We ran r²SCAN on the (101) weberite-type La3TaO7 surface (half a plane of O termination above O and O, from the bulk band edges) and found that its ionization potential is 6.03 eV.

We ran r²SCAN+rVV10 with HSE06 band edges on the point defect Sb(Te) in K2Te3 in Pnma, No. 62 (4c site (0.38, 0.25, 0.19)) (remark: further charges may be stable) and found that its (0/-) thermodynamic transition level above the valence band edge is 0.93 eV and its (0/-) thermodynamic transition level below the conduction band edge is 0.33 eV.

When an isolated P solute atom in Ir2Si in Pnma, No. 62 is calculated with r²SCAN (remark: it replaces Si), the dissolution energy at saturation is 0.76 eV and the volume change ΔV is 0.3 Å³ per solute atom.

When Pd2PtI6 in C2/m, No. 12 is calculated with HSE06, the theoretical monolayer band gap is 1.67 eV.

We ran PBE0 on Li(i)–Vac(Hf) in m-HfO2 (remark: the atom fills the vacancy) and found that its (-/3-) thermodynamic transition level above the valence band edge is 2.09 eV.

When the point defect Te(Cd) in sphalerite-type CdTe is calculated with r²SCAN+rVV10 with HSE06 band edges, the (-/2-) thermodynamic transition level above the valence band edge is 1.32 eV and the (-/2-) thermodynamic transition level below the conduction band edge is 0.25 eV.

When Cl(Se)–Al(Zn) in sphalerite ZnSe is calculated with r²SCAN (remark: the host may rearrange around Al_Zn–Cl_Se(0)), the metastable (+/0) thermodynamic transition level above the valence band edge is 1.36 eV.

We ran r²SCAN with HSE06 band edges on the point defect Vac(Ti) in Sr6TiO8 in Fm-3m, No. 225 (in the growth regime where the defect forms most readily) and found that its defect formation energy at mid-gap is 1.64 eV.

When the neutral point defect Vac(Ti) in ordered BaZr0.5Ti0.5O3 in Fm-3m, No. 225 (μ_Ti at the Ti-rich limit) is calculated with r²SCAN, the net moment change is 0.0 μB.

We ran HSE06 on Li on Zn's site in CdZn4Se5 in R3m (site 3a at 0 0 0.4) and found that its (0/-) thermodynamic transition level above the valence band edge is 0.12 eV and its (0/-) thermodynamic transition level below the conduction band edge is 1.79 eV.

When the point defect O(i) in cubic Sc2O3 in Ia-3, No. 206 is calculated with r²SCAN with HSE06 band edges, the (2+/+) thermodynamic transition level above the valence band edge is 0.21 eV, the (2+/+) thermodynamic transition level below the conduction band edge is 5.48 eV, the (+/0) thermodynamic transition level above the valence band edge is 0.90 eV, the (+/0) thermodynamic transition level below the conduction band edge is 4.80 eV, the (0/2-) thermodynamic transition level above the valence band edge is 2.06 eV and the (0/2-) thermodynamic transition level below the conduction band edge is 3.64 eV.

We ran HSE06 on the (110) Mg3BN3 surface in P4/mmm, No. 123 (Mg3BN3 termination above Mg3BN3, from the bulk band edges) and found that its electron affinity χ is 2.64 eV.

We ran HSE06 on the (001) Tl2Cu2Hf3Se8 surface in C2/m, No. 12 (Se termination above Hf and Se, from the bulk band edges) and found that its electron affinity χ is 4.40 eV.

When the (10-11) Mo9Se11 surface in P63/m, No. 176 (Se (out of MoSe) termination above Se, Mo (out of MoSe) and 2 Se) is calculated with r²SCAN, the scalar surface stress ½ Tr f (positive if tensile) is 0.3 N/m.

We ran r²SCAN on the (10-10) La5Ge3 surface in P63/mcm, No. 193 (Ge termination above La) and found that its scalar surface stress ½ Tr f (positive if tensile) is 1.4 N/m.

We ran HSE06 on the point defect N(O) in Sr6ZrO8 in Fm-3m, No. 225 (on the 24e position, fractional coordinates 0.21, 0, 0) (remark: further charges may be stable) and found that its (3+/+) thermodynamic transition level above the valence band edge is 1.38 eV, its (3+/+) thermodynamic transition level below the conduction band edge is 3.92 eV, its (+/0) thermodynamic transition level above the valence band edge is 1.51 eV, its (+/0) thermodynamic transition level below the conduction band edge is 3.79 eV, its (0/-) thermodynamic transition level above the valence band edge is 2.44 eV and its (0/-) thermodynamic transition level below the conduction band edge is 2.86 eV.

We ran HSE06 on the (201) surface of SiN2 in Pa-3 (ending in N over N and 2 Si, from the bulk band edges) and found that its electron affinity χ is 0.66 eV.

When the point defect S(Hg) in ordered Mg0.8Hg0.2S in R3m, No. 160 is calculated with r²SCAN with HSE06 band edges (remark: further charges may be stable), the 0–0 transition energy for hole capture starting from charge state -2 is 1.49 eV, the reorganization energy for hole capture by the q = -2 defect is 0.66 eV, the emission peak energy for radiative hole capture in charge state -2 is 0.83 eV and the PL FWHM (300 K, hole capture, initial charge -2) is 0.45 eV.

We ran r²SCAN+rVV10 on the (001) SbAsO4 surface in P21/m, No. 11 (Sb termination above 2 O, from the bulk band edges) and found that its ionization potential is 6.52 eV.

When the (010) NiMnIn2O6 surface in P21/c, No. 14 (O termination above O and InO, from the bulk band edges) is calculated with r²SCAN+U, the ionization potential is 6.51 eV.

When N on O's site in PbTeO3 in P41 (site 4a at 0.06 0.88 0.95) is calculated with r²SCAN with HSE06 band edges, the ZPL energy for electron capture by the 0 charge state is 2.47 eV, the structural relaxation energy after a defect of charge 0 captures an electron is 1.11 eV, the average phonon energy for electron capture in charge state 0 is 36 meV, the Huang–Rhys factor (lower bound) for electron capture in the 0 charge state is 30.7, the classical electron capture barrier ΔE_b (initial charge 0) is 0.42 eV and the PL band maximum ħω_max for radiative capture of a CBM electron in charge state 0 is 1.36 eV.

When the (114) Sc3Zn5 surface in I4/mmm, No. 139 (Sc2Zn3 termination above ScZn2) is calculated with r²SCAN, the specific surface energy is 1.43 J m-2.

We ran DD-RSH-CAM on the point defect N(Se) in Rb2AgAs3Se6 in P21/c, No. 14 (on the 4e position, fractional coordinates 0.22, 0.11, 0.92) (remark: further charges may be stable) and found that its (0/-) thermodynamic transition level above the valence band edge is 0.83 eV and its (0/-) thermodynamic transition level below the conduction band edge is 1.80 eV.

We ran r²SCAN+rVV10 on BaCaCuAl in R3m and found that its theoretical band gap is 0.00 eV.